Calculated properties

mBEEF run on C3Ta2V (P-3m1) finished: energy of formation = -0.5 eV per atom
DFT (r2SCAN) run on ZrPtO4 (I41md) finished: energy of formation = -2.1 eV per atom
TPSS run on AgF4Rb3 (Immm) (remark: doubtful: it includes the strain energy of another functional's geometry) finished: energy of formation = -2.2 eV per atom
vdW-DF run on Cu7Ga (Fm-3m) finished: energy of formation = 0.0 eV per atom
MACE-MPA-0 (machine-learned potential) run on CuTa3Zn2 (P4/mmm) finished: energy of formation = 0.1 eV per atom
rev-vdW-DF2 run on RaSnCl5F (Cm) (remark: doubtful: it includes the strain energy of another functional's geometry) finished: energy of formation = -2.0 eV per atom
hybrid DFT (HSE06) run on AlSc2Zn3 (Cm) finished: energy of formation = -0.4 eV per atom
DFT (r2SCAN) run on La2AgAu3Si4 (C222) finished: energy of formation = -0.6 eV per atom
r²SCAN+SOC run on InLa2Sr (P4/mmm) finished: energy of formation = -0.2 eV per atom
DFT (LDA) run on SrIr3Ga2 (P6/mmm) finished: energy of formation = -0.5 eV per atom
PET-MAD-S 1.6 (machine-learned potential) run on Tl2Au4SbBi (Fmmm) finished: energy of formation = 0.0 eV per atom
DFT (LDA) run on Ti4TaIr3 (I4/mmm) (remark: doubtful: it includes the strain energy of another functional's geometry) finished: energy of formation = -0.7 eV per atom